First-principles data

Calculations on I adlayer on the Al-terminated Al3Ta(110) surface (1.4 nm² cell) with RPBE//rev-vdW-DF2 (remark: not checked against measurements) yield an average formation energy per adsorbed species at 6.5 per square nanometre, relative to I2 in the gas phase of -0.97 eV.
With RPBE//rev-vdW-DF2, we obtain for the Si-terminated RhSi(011) surface (MnP type, axes b < a < c) with adsorbed F atoms (1.58 nm² cell) (remark: not checked against measurements; the surface itself rearranges; at best metastable in rev-vdW-DF2; lies above a mixture of thinner and denser layers in rev-vdW-DF2; may be far too high, as forms that rebuild the surface were set aside) an average formation energy per adsorbed species at 13.9 per square nanometre, relative to F2 in the gas phase of -3.19 eV and an average formation energy per adsorbed species at 15.2 per square nanometre, relative to F2 in the gas phase of -3.09 eV.
With r²SCAN+rVV10//rev-vdW-DF2, we obtain for CHC adlayer on Si-terminated NbSi2(10-12) (1.53 nm² cell) (remark: not checked against measurements; the surface itself rearranges; at best metastable in rev-vdW-DF2; lies above a mixture of thinner and denser layers in rev-vdW-DF2) an integral formation energy per adsorbate at 11.7 nm⁻², CH4(g)/H2(g) references of 3.76 eV.
With rev-vdW-DF2, we obtain for an adlayer of atomic N on Ni-terminated δ-Ni2Si(100) (axes b < a < c) (1.05 nm² cell) (remark: not checked against measurements; the surface itself rearranges) an average formation energy per adsorbed species at 5.7 per square nanometre, relative to N2 in the gas phase of 0.31 eV.
Calculations on the platinum (111) surface with adsorbed SiH3 (1.29 nm² cell) with rev-vdW-DF2 yield an integral formation energy per adsorbate at 0.8 nm⁻², SiH4(g)/H2(g) references of -1.25 eV, an integral formation energy per adsorbate at 1.6 nm⁻², SiH4(g)/H2(g) references of -1.26 eV, an integral formation energy per adsorbate at 2.3 nm⁻², SiH4(g)/H2(g) references of -1.27 eV and an integral formation energy per adsorbate at 3.1 nm⁻², SiH4(g)/H2(g) references of -1.28 eV.
Calculations on an atomic hydrogen overlayer on the Mo/Si-terminated tetragonal MoSi2(110) surface (1.25 nm² cell) with rev-vdW-DF2 (remark: not checked against measurements) yield an average formation energy per adsorbed species at 22.4 per square nanometre, relative to H2 in the gas phase of -0.10 eV and an average formation energy per adsorbed species at 24.0 per square nanometre, relative to H2 in the gas phase of -0.02 eV.
With optB88-vdW//rev-vdW-DF2, we obtain for N(CH3)2 adlayer on Si-terminated Mo5Si3(110) (1.01 nm² cell) (remark: not checked against measurements; a forced packing, past saturation) a coverage-dependent average formation energy per adsorbate, θ = 7.0 nm⁻², relative to CH4, NH3 and H2 in the gas phase of 1.95 eV.
Calculations on the molybdenum (321) surface with adsorbed NH2 (1.11 nm² cell) with r²SCAN+rVV10//rev-vdW-DF2 yield an integral formation energy per adsorbate at 12.6 nm⁻², NH3(g)/H2(g) references of -1.00 eV and an integral formation energy per adsorbate at 16.2 nm⁻², NH3(g)/H2(g) references of -0.66 eV.
Calculations on NH2 adsorbed on Al/Rh-terminated RhAl(110) (1.01 nm² cell) with r²SCAN+rVV10//rev-vdW-DF2 (remark: not checked against measurements; the surface itself rearranges; at best metastable in rev-vdW-DF2; a forced packing, past saturation) yield an integral formation energy per adsorbate at 15.8 nm⁻², NH3(g)/H2(g) references of 0.41 eV.
With RPBE//rev-vdW-DF2, we obtain for an adlayer of atomic H on Si-terminated HfSi(210) (axes b < c < a) (1.07 nm² cell) (remark: not checked against measurements; lies above a mixture of thinner and denser layers in rev-vdW-DF2) an average formation energy per adsorbed species at 9.4 per square nanometre, relative to H2 in the gas phase of -0.01 eV.
Calculations on N(CH3)2* on Ru/Si-terminated RuSi(110) (CsCl-type) (0.97 nm² cell) with RPBE//rev-vdW-DF2 (remark: not checked against measurements; at best metastable in rev-vdW-DF2; a forced packing, past saturation) yield a coverage-dependent average formation energy per adsorbate, θ = 8.2 nm⁻², relative to CH4, NH3 and H2 in the gas phase of 5.98 eV.
Calculations on an adlayer of atomic P on Rh(211) (1.07 nm² cell) with rev-vdW-DF2 (remark: the surface itself rearranges) yield an integral formation energy per adsorbate at 16.9 nm⁻², PH3(g)/H2(g) references of -1.24 eV.
With r²SCAN+rVV10//rev-vdW-DF2, we obtain for an adlayer of acac on Al-terminated RuAl(100) (1.61 nm² cell, acac: acetylacetonate) (remark: not checked against measurements) a coverage-dependent average formation energy per adsorbate, θ = 0.6 nm⁻², relative to CH4, H2O and H2 in the gas phase of 3.67 eV, a coverage-dependent average formation energy per adsorbate, θ = 2.5 nm⁻², relative to CH4, H2O and H2 in the gas phase of 3.41 eV, a coverage-dependent average formation energy per adsorbate, θ = 3.1 nm⁻², relative to CH4, H2O and H2 in the gas phase of 3.49 eV, a coverage-dependent average formation energy per adsorbate, θ = 3.7 nm⁻², relative to CH4, H2O and H2 in the gas phase of 3.78 eV and a coverage-dependent average formation energy per adsorbate, θ = 5.0 nm⁻², relative to CH4, H2O and H2 in the gas phase of 4.48 eV.
With rev-vdW-DF2, we obtain for a layer of adsorbed CN on Si-terminated ZrSi2(021) (lattice parameters c < a < b) (0.92 nm² cell) (remark: not checked against measurements; the surface itself rearranges; may be far too high, as forms that rebuild the surface were set aside) a coverage-dependent average formation energy per adsorbate, θ = 15.3 nm⁻², relative to CH4, NH3 and H2 in the gas phase of 2.37 eV.
Calculations on CH3O adsorbed on Al/Co-terminated CoAl(110) (0.91 nm² cell) with RPBE//rev-vdW-DF2 (remark: not checked against measurements; the surface itself rearranges; may include the slab's own magnetism) yield a coverage-dependent average formation energy per adsorbate, θ = 11.0 nm⁻², relative to CH4, H2O and H2 in the gas phase of 1.56 eV.
With r²SCAN+rVV10//rev-vdW-DF2, we obtain for an adlayer of CHC on Al/Sc-terminated Al3Sc(111) (1.16 nm² cell) (remark: not checked against measurements; the surface itself rearranges; lies above a mixture of thinner and denser layers in rev-vdW-DF2) an integral formation energy per adsorbate at 5.2 nm⁻², CH4(g)/H2(g) references of 3.43 eV and an integral formation energy per adsorbate at 8.6 nm⁻², CH4(g)/H2(g) references of 3.81 eV.